- TiSi2C3 (Pmm2): GGA-PBEsol (remark: doubtful) relative permittivity εr (electronic contribution, averaged over directions) 11.05, Tr(κL)/3 at room temperature 81.36 W/m-K, lattice thermal conductivity (κxx + κyy + κzz)/3 at room temperature with one isotope per element 88.94 W/m-K, mean long-wavelength refractive index 3.325
- InAl2PAs2 (P3m1), uniaxially strained by +2% along [0001]: LDA calculated minimum direct band gap 0.602 eV
- AuCdAlS3 (Cm): HSE cell volume per atom 22.6 Å³ per atom
- In7N3As3Sb (Imm2), uniaxially strained by -1.6% along [001]: r²SCAN distance from nitrogen to the furthest atom in its first coordination sphere 2.282 angstrom, average transverse strain 0.596 %
- YPtPdIn (F-43m): GGA-PBEsol Debye temperature ΘD from the average sound velocity 212.8 K
- Hf3Se2S3Te (P1): PET-OMat-S+D3(BJ) (machine-learned potential) cell volume per atom 24.0 Å³ per atom
- WAg2Ni (Pmmm): HSE density of electronic states g(E) within roughly 0.2 eV on either side of the Fermi level 0.567 states/eV per atom, mean Fermi speed 4.066 10⁵ m/s
- InAg4Sn (C2/m), at the lattice parameters of AuAg4Sn: LDA density of electronic states g(E) within roughly 0.2 eV on either side of the Fermi level 0.297 states/eV per atom